Be1 Hg1 Te2 [I4̄2d, No. 122]
functional: r²SCAN+rVV10
formation energy: -0.30 eV/atom

Al$_4$SbAs$_3$ [P6$_3$mc]
functional: HSE06 hybrid DFT
computed band gap: 1.74 eV

AlGe$_2$Se [P6$_3$/mmc]
functional: r²SCAN+rVV10
formation energy: -0.43 eV/atom

MgHg2S3 [Imm2]
functional: r²SCAN+rVV10
bulk modulus: 61 GPa

KSiTe2 [P-421c]
functional: DFT (PBEsol)
bulk modulus: 6 GPa

K2PdTe2 [Immm], (031) surface
functional: r²SCAN+rVV10
surface energy: 0.44 J/m2

K7LiPb8O12 [R3]
functional: G0W0 from r²SCAN (with r²SCAN's spin-orbit coupling added)
computed least direct gap by G0W0 with spin-orbit coupling: 2.82 eV
computed excess of the least direct gap over the band gap by G0W0 with spin-orbit coupling: 0.02 eV

Nb5Se4 [I4/m]
functional: r2SCAN meta-GGA
magnetic moment: 0.00 μB/atom

Rb2TlSbO3 [P213]
functional: r2SCAN meta-GGA
formation energy: -1.47 eV/atom

intermetallic ScRh$_5$Al$_7$ (130) [Imm2]
functional: DFT (PBEsol)
surface energy: 1.73 J/m2

potassium titanium oxide KTiO$_2$ [R$\bar{3}$m]
functional: r2SCAN meta-GGA
volume: 12.6 Å³/atom

BaTa6Re4As4 [P4/mmm]
functional: r²SCAN+rVV10
bulk modulus: 128 GPa

cerium thorium carbide Ce$_8$ThC$_9$ [I4/mmm]
functional: r2SCAN meta-GGA
formation energy: -0.22 eV/atom

mercury cadmium telluride HgCd$_7$Te$_8$ [F$\bar{4}$3m]
functional: HSE06 with spin-orbit coupling where it matters, at 300 K
density-of-states mass of the holes in HSE06: 0.76 mₑ

silver nickel cobalt oxide AgNi$_2$CoO$_6$ [C2/m], (001) surface plane, spin polarisation off
functional: r²SCAN+U+rVV10
surface energy: 0.74 J/m2

intermetallic Au$_2$Al$_3$Sn [R$\bar{3}$m]
functional: r2SCAN meta-GGA
magnetic moment: 0.00 μB/atom

vacancy-ordered double perovskite cesium platinum iodide (111)
functional: r2SCAN meta-GGA
surface energy: 0.08 J/m2

strontium lead sulfide SrPbS$_4$ [P4/nbm]
functional: HSE06 hybrid DFT
computed band gap: 1.88 eV

Ga2Al4O9 [P-3c1]
functional: r2SCAN meta-GGA
density: 4.88 g/cm³
energy above competing phases: 14 meV/atom
cohesive energy: 5.91 eV/atom

intermetallic Fe$_8$Ga (01$\bar{1}$3) [P$\bar{3}$m1]
functional: r2SCAN meta-GGA
work function: 4.78 eV

Pr(SeH)Se [P6$_3$/m]
functional: HSE06 hybrid DFT
remark: 4f levels left out
computed least direct gap: 1.51 eV

zinc-blende strontium telluride
functional: r2SCAN meta-GGA
density: 3.46 g/cm³
cohesive energy: 3.75 eV/atom
experiment: SrTe (Fm-3m): cohesive energy 165 kcal/mol, or 3.58 eV per atom; SrTe (rock-salt, Fm-3m): density 4.83 g/cm³

hafnium tungsten carbide HfW$_4$C$_5$ [P6$_3$/mmc], (10$\bar{1}$0) surface plane
functional: r2SCAN meta-GGA
work function: 4.54 eV

NaLi$_5$Ga$_7$AlSb$_2$Te$_{12}$ [P1]
functional: the study of doping limits (r²SCAN, against HSE06's band edges)
n-type doping limit below the conduction-band bottom: 0.71 eV
p-type doping limit above the valence-band top: 0.62 eV
lower doping limit: 0.62 eV